Calculated properties

| Formula | System | Functional | Remark | Result |
|---|---|---|---|---|
| the gas-phase silylation Ta((CH3)3CN)(N(CH3)2)3 + SiH2Cl2 → Ta((CH3)3CN)(N(CH3)2)2(SiHCl2) + HN(CH3)2 | - | PW6B95-D3(BJ)//ωB97X-D3(BJ) | not checked against measurements | enthalpy of activation at 298 K (singlet pathway, from separated reactants) 80.8 kJ/mol |
| SiH3N(CH3)2 + TiCl4 → SiH2ClN(CH3)2 + TiHCl3 (gas-phase ligand exchange) | - | r2SCAN-D4//ωB97X-D3(BJ) | not checked against measurements; the saddle lies below the separated products | enthalpy of activation at 298 K (singlet pathway, from separated reactants) 48.5 kJ/mol |
| the gas-phase ligand exchange AlHF2 + SiH4 → AlH2F + SiH3F | - | ωB97M-V//ωB97X-D3(BJ) | not checked against measurements; the saddle lies below the separated products | enthalpy of activation at 298 K (singlet pathway, from separated reactants) 48.4 kJ/mol |
| gas-phase insertion Pt(MeCp)(CH3)3 + SiHCl → Pt(SiHClCH3)(MeCp)(CH3)2 | - | PBE0-D3(BJ)//ωB97X-D3(BJ) | the same calculation in ωB97M-V missed its lab check on activation energies | enthalpy of activation at 298 K (singlet pathway, from separated reactants) -13.1 kJ/mol |
| gas-phase ligand exchange Rh(C2H4)2(acac) + Si2H6 → RhH(C2H4)2 + CH3C(O)CHC(CH3)OSiH2SiH3 | acac: acetylacetonate | r2SCAN-D4//ωB97X-D3(BJ) | not checked against measurements; the saddle lies below the separated products | enthalpy of activation at 298 K (singlet pathway, from separated reactants) 79.5 kJ/mol |
| reaction of MoO2(CH3O)Br with CH3OH to form MoO2(CH3O)2 and HBr in the gas phase | - | PBE0-D3(BJ)//ωB97X-D3(BJ) | the same calculation in ωB97M-V missed its lab check on activation energies; the saddle lies below the separated products | enthalpy of activation at 298 K (singlet pathway, from separated reactants) 21.3 kJ/mol |
| the gas-phase abstraction ScBr3 + CH3 → ScBr2 + CH3Br | - | PW6B95-D3(BJ)//ωB97X-D3(BJ) | the same calculation in ωB97M-V missed its lab check on activation energies; the saddle lies below the separated products | enthalpy barrier at 298 K with respect to the free reactants on the doublet potential energy surface 55.2 kJ/mol |
| reaction of Ti(CH3O)F3 with CH3OH to form Ti(CH3O)2F2 and HF in the gas phase | - | CCSD(T)//ωB97X-D3(BJ) | the same calculation in ωB97M-V missed its lab check on activation energies; the saddle lies below the separated products; its basis overbinds saddles with such heavy atoms, so the barrier is probably too low | enthalpy of activation at 298 K (singlet pathway, from separated reactants) 11.3 kJ/mol |
| reaction of RuO(NH2)2F2 with NH3 to form RuO(NH2)3F and HF in the gas phase | - | r2SCAN-D4//ωB97X-D3(BJ) (ωB97X-V for some structures) | the same calculation in ωB97M-V missed its lab check on activation energies | enthalpy of activation at 298 K (singlet pathway, from separated reactants) 14.5 kJ/mol |
| the gas-phase ligand exchange InH2Cl + SiH4 → InH3 + SiH3Cl | - | r2SCAN-D4//ωB97X-D3(BJ) | not checked against measurements | enthalpy of activation at 298 K (singlet pathway, from separated reactants) 66.5 kJ/mol |
| the gas-phase protolysis SiH2I2 + PH3 → PH2SiH2I + HI | - | PW6B95-D3(BJ)//ωB97X-D3(BJ) | the same calculation in ωB97M-V missed its lab check on activation energies | enthalpy of activation at 298 K (singlet pathway, from separated reactants) 99.0 kJ/mol |
| reaction of MoCl2F3 with HF to form MoClF4 and HCl in the gas phase | - | PW6B95-D3(BJ)//ωB97X-D3(BJ) | the same calculation in ωB97M-V missed its lab check on activation energies | enthalpy barrier at 298 K with respect to the free reactants on the doublet potential energy surface 0.1 kJ/mol |